First-principles data

- gas-phase reaction Hf(NHMe)4 → HfH(NHMe)3 + HN=CH2: ωB97M-V//PBE0-D3(BJ) (remark: not checked against measurements) ΔH_298K for the reaction 200.0 kJ mol⁻¹, ΔG (298 K, 1 bar) 153 kJ mol⁻¹, ΔG (500 K, 1 bar) 120 kJ mol⁻¹, ΔG (700 K, 1 bar) 87 kJ mol⁻¹
- wurtzite AlN with C and O substituting for 4.17% and 4.17% of the anions, respectively, stress-free, Al48C2N44O2 cell: r²SCAN (remark: the same calculation in r2SCAN+rVV10 missed its lab check) square of the thickness-mode electromechanical coupling factor k<sub>t</sub> 7.1 %
- IGZO [P2/m, monoclinic], complex formed by interstitial F and Al incorporated on the Ga sublattice, Ga and Zn ordered in rows, charge -1: r²SCAN (remark: such values missed their lab check) initial-state O 1s BE shift vs. pristine bulk (one atom, 4.3 Å from defect center) -0.58 eV
- dried a-SiO<sub>2</sub> substrate with strained Si exposed at the surface and free OH at 1.4 groups/nm², reaction GeH4 → GeH3* + H* (with the H going to the surface's O, opening one of the surface's Si-O bonds), 1.45 nm² cell: r2SCAN+rVV10 (remark: not checked against measurements; one patch of a glass that a learned potential made; the slab has a lower form) energy of the adsorbed products relative to the separated reactants -1.10 eV
- m-HfO<sub>2</sub> (-101) slab in vacuum (P21/c, 8 cation layers), with 1 NH3 taken up on each face per 35 Å² cell: r2SCAN+rVV10 (remark: not checked against measurements; sensitive to the arrangement of H; the k-mesh can miss a band edge) ionisation energy I measured to the upper of the slab's two vacuum levels 5.39 eV, ionization energy of the surface with the lower vacuum level 4.60 eV, electron affinity (E<sub>vac</sub> − E<sub>C</sub>), higher-E<sub>vac</sub> face 2.03 eV, electron affinity (E<sub>vac</sub> − E<sub>C</sub>), lower-E<sub>vac</sub> surface 1.24 eV, computed E<sub>g</sub> (counting any surface states) 3.36 eV
- monoclinic zirconia [P2<sub>1</sub>/c, monoclinic], complex formed by interstitial H and N incorporated on the O sublattice, charge +1, spin 1/2, on the O site with 3 Zr at a mean 2.09 Å, about C1 symmetry, nucleus: N with 1 H at 1.03 Å and 3 Zr at 2.21 to 2.37 Å, part of the defect and with the most spin: PBEsol on HSE06 geometries (remark: this charge is never the stable one) ¹⁴N Fermi contact hyperfine constant 16.7 MHz, ¹⁴N dipolar HFCC A<sub>dip</sub> (A∥ = A<sub>iso</sub> + 2A_dip) 31.9 MHz, ¹⁴N nuclear quadrupole coupling constant 4.00 MHz, integrated spin magnetization in the atom's Voronoi volume 0.630 electrons
- NF3 adsorbed on bare TiN(111), ending in Ti, coverage 1.08 per nm², intact: r2SCAN+rVV10 (remark: this method missed its lab check; the slab's magnetism is unchecked; the slab's magnetism is probably much exaggerated; at best metastable, as a reacted form is lower in r2SCAN+rVV10) E<sub>slab</sub>+ads − E<sub>slab</sub> − E<sub>ads</sub>,free -0.45 eV
- adsorbate-free CoSi<sub>2</sub>(111) cut to expose an intact Si-Co-Si sandwich layer, Mo atom (in F4Mo; bonded to 4 F, and to Co of the surface) of reacted MoF6 (split into F4Mo (on Co and Si) and 2 × F (on Si)), coverage 0.91 per nm²: r2SCAN+rVV10 (remark: other products may be lower) shortest Mo-F bond distance 1.84 angstrom, longest Mo–F bond length 2.19 angstrom, interatomic distance of the Mo-Co bond (adsorbate to substrate) 2.23 angstrom, height above the topmost non-hydrogen atom of the adsorbate-free surface 2.0 angstrom
- removal of one bromine atom from an isolated PtBr<sub>2</sub> molecule to leave PtBr: ωB97M-V//ωB97X-D3(BJ) (remark: not checked against measurements) dissociation energy at 0 K 2.75 eV
- In substituting for one W atom at a depth of 5.1 Å in Si-terminated tetragonal WSi<sub>2</sub>(112): RPBE on rescaled rev-vdW-DF2 geometries (remark: the same calculation in rev-vdW-DF2 missed its lab check on pure metals) substitutional impurity formation energy (μ_In set by gaseous InH<sub>3</sub> minus 3/2 H<sub>2</sub>, μ_W by bulk solid W) 2.44 eV
- hydrogen interstitial (H_i) in amorphous In-Ga oxide with In:Ga = 1:2, mean over sites: HSE06 (relaxed in HSE06) + transition-state theory with r2SCAN prefactors (remark: a learned potential made the glass; not checked against measurements; in r2SCAN it would probably ionise first at some sites) log10 rate constant (s⁻¹) at 100 °C for M–H → M′–H transfer over the lowest barrier, q = -1 0.9, log10 rate constant (s⁻¹) at 250 °C for M–H → M′–H transfer over the lowest barrier, q = -1 4.4, log10 rate constant (s⁻¹) at 400 °C for M–H → M′–H transfer over the lowest barrier, q = -1 6.3
- reaction Ru(CH2CHCHCH2)(PhEt)(g) + 8 H2O(g) → Ru(s) + PhEt(g) + 4 CO2(g) + 11 H2(g), PhEt: ethylbenzene: CCSD(T) with measured sublimation enthalpies 298 K reaction enthalpy 2.27 eV
- gas-phase reaction BMe3 + H2S → BMe2(SH) + CH4: transition-state theory on ωB97M-V//PBE0-D3(BJ) (remark: not checked against measurements; the barrier from the reactants' complex may be much higher) log10 k<sub>eff</sub> (s⁻¹) per molecule at 100 Pa co-reactant pressure and 200 °C -9.1, log10 k<sub>eff</sub> (s⁻¹) per molecule at 100 Pa co-reactant pressure and 300 °C -7.1, log10 k<sub>eff</sub> (s⁻¹) per molecule at 100 Pa co-reactant pressure and 400 °C -5.6
- carbon [Fd-3m, cubic], complex formed by a C vacancy and substitutional O, charge 0, spin 1, about C3v symmetry, nucleus: C with 4 C at 1.54 to 1.55 Å, 2.45 Å from the atom with the most spin, mean of 6 alike: PBEsol on HSE06 geometries carbon-13 contact hyperfine coupling 13.7 MHz, anisotropic ¹³C HFC A<sub>aniso</sub> (A∥ = A<sub>iso</sub> + 2A_aniso) 1.93 MHz, integrated spin magnetization in the atom's Voronoi volume 0.030 electrons
- polar orthorhombic (Pca21) Hf<sub>0.5</sub>Zr<sub>0.5</sub>O<sub>2</sub> with Be on 3.12% of the cation sites and compensating vacancies on 1.56% of the O sites, (111) film at -2% biaxial strain, one quasi-random Zr16Hf15BeO63 cell, single domain, axis 1 the long one and 3 along the polarization as counted from fluorite: DFT-LDA (remark: not checked against measurements) piezoelectric strain coefficient d<sub>33</sub>,f of a clamped thin film, normal to the film plane -2.74 pm/V
- gaseous RhCp(thf), name: (cyclopentadienyl)(tetrahydrofuran)rhodium: ωB97M-V//ωB97X-D3(BJ) (remark: not checked against measurements) VIE 5.96 eV, adiabatic ionization energy (AIE) 5.56 eV
- zinc-blende AlAs [F-43m], As on Al's site, in its lowest form at each charge: HSE (remark: not checked against measurements) Ω<sub>rel</sub> at q = 0 8.8 Å^3, biaxial strain coefficient of the formation energy, (001) plane, tensile strain positive, charge state q = 0 -43 meV/%, formation energy change per unit tensile strain under [110] uniaxial stress, defect charge 0 -21 meV/%
- nickel [Fm-3m, cubic], migration of the N interstitial, ferromagnetic: r2SCAN + harmonic transition-state theory on rescaled RPBE geometries and vibrations (remark: the same calculation in RPBE missed its lab check on diffusivities; this functional tends to overestimate metals' moments) log₁₀ D (D in m²/s) at 100 °C -24.0, log₁₀ D (D in m²/s) at 400 °C -16.1, log₁₀ D (D in m²/s) at 800 °C -12.4, activation energy for diffusion from the Arrhenius slope at 400 °C 1.32 eV, log10 D<sub>0</sub> (D<sub>0</sub> in m²/s, T = 400 °C) -6.2
- substitutional Mn on the Ru site at the Σ3 (112)[1-10] symmetric tilt grain boundary of CsCl-type RuAl, substituting for Ru 1.3 Å from the boundary plane, one solute atom per 0.87 nm²: r²SCAN (remark: not checked against measurements; the host has moments that may be an artifact) segregation energy E<sub>seg</sub> (zero: solute substituting in bulk RuAl, negative: bound) -0.29 eV
- reactant complex of the gas-phase oxidative addition MoHCp(CO)2 + NH3 → MoH2(NH2)Cp(CO)2, singlet: ωB97M-V//ωB97X-D3(BJ) (remark: not checked against measurements) ΔH(298 K) relative to separated reactants -124.3 kJ mol⁻¹
- V_O defect in amorphous In-Ga-Zn oxide, In/Ga/Zn = 3/1/1, 168-atom sample no. 6, Fermi level at the conduction band minimum, against ½O2: HSE (remark: a learned potential made the glass; not checked against measurements) formation plus migration energy for long-range diffusion, from the lowest-energy site, charge state +2 3.34 eV
- the gas-phase ion-pair formation e⁻ + V(O)H2 → VH2⁺ (rearranged) + O⁻ + e⁻: r2SCAN-D4//ωB97X-D3(BJ) (remark: not checked against measurements) 0 K thermochemical threshold energy 12.09 eV
- amorphous In-Zn-O with In:Zn = 1:3, O atom (bonded to 4 Zn; 2.91 Å from the defect) at an O vacancy holding two H (charge +2; as one H on metal and a hydroxyl; the missing O was bonded to 3 In and 1 Zn; nearest metals Zn at 2.1 Å, In at 2.1 Å, In at 2.2 Å, In at 2.7 Å and Zn at 2.8 Å): LAK on r2SCAN geometries (remark: such values missed their lab check; a learned potential made the glass; the sign means little, as η is near 1) ¹⁷O quadrupole coupling constant (C_Q) -2.34 MHz
- the reaction CCHCH2CCCH2CHC* + O* → CCHCH2CCCHCHC* + OH* on Rh(211): harmonic transition-state theory on rev-vdW-DF2 (remark: this method missed its lab check on barriers) log10 of the forward rate constant in site⁻¹ s⁻¹ at 200 °C and unit coverages 4.1, log10 of the forward rate constant in site⁻¹ s⁻¹ at 300 °C and unit coverages 5.6, log10 of the forward rate constant in site⁻¹ s⁻¹ at 400 °C and unit coverages 6.7, log10 of the reverse rate constant in s⁻¹ at 300 °C, per site at unit coverages 0.0